Formula, Symmetry, System, Theory, Remark, γ_surf [J/m2]
V2HfMoO8 (vanadium hafnium molybdenum oxide), Cmm2, "(100) slab, 9.8-Å-thick slab", PBEsol, -, 0.90
B2 C2 Sr1, I4/mcm, "(101) slab, 8.9-Å-thick slab", WC, doubtful: it includes the strain energy of another functional's geometry, 1.31
MnAgZn intermetallic, P4/nmm, "(110) slab, 3.9-Å-thick slab", PBEsol, -, 1.71
Fe5Co6Al intermetallic, Immm, "(001) slab, 6.0-Å-thick slab", PET-OMat-S (machine-learned potential), -, 2.47